W2S3Te [Imm2] by PET-OMat-S+D3(BJ) (machine-learned potential) => volume per atom 19.5 Å³ per atom
CdCoO2 [R-3m], -3.6% isotropic strain within the (11-20) plane by GGA-PBEsol => unit-cell edge length c 15.52 Å, density 7.812 g/cm^3, mean distance to the closest neighbouring atom 2.081 Å, shortest center-to-vertex distance in the O coordination polyhedron 2.018 Å, maximum distance from O to its first-shell neighbors 2.345 Å, out-of-plane strain normal to (11-20) 6.516 %